Within r²SCAN+rVV10, cubic Al$_2$RhCo (Fm$\bar{3}$m, cubic) is found to have a rigidity modulus of 104 GPa and a modulus of elasticity in tension of 265 GPa.
the rhombohedral Sc$_2$AsS(10$\bar{1}$4) surface (R$\bar{3}$m, rhombohedral) was studied in r2SCAN, where its surface formation energy equals 0.7 J m⁻².